| compound | space group | case | functional | average lattice thermal conductivity at 200 K (BTE, r2SCAN) with the atomic mass of one element changed [W/m-K] | largest eigenvalue of κ_lat (r2SCAN, phonon BTE, T = 200 K, one element's mass altered) [W/m-K] | minimum over directions of the lattice thermal conductivity κ_l at 200 K from r2SCAN Boltzmann transport with mass substitution on one element [W/m-K] | r2SCAN-BTE phonon thermal conductivity anisotropy factor (highest/lowest direction) at 200 K after changing the atomic mass of one element | direction-averaged κ_L at 200 K without isotope scattering (r2SCAN phonon BTE, modified atomic mass for one element) [W/m-K] | average frequency-normalised phonon broadening at 200 K from Boltzmann transport in r2SCAN with a modified mass for one element [%] |
|---|---|---|---|---|---|---|---|---|---|
| FrI3Pb | No. 63 | temperature: 200, mass of: Fr, mass: 132.9 | Boltzmann equation in r2SCAN+rVV10, with Fr's mass set to 132.9 | 0.71 | 0.94 | 0.44 | 2.12 | 0.71 | 3.7 |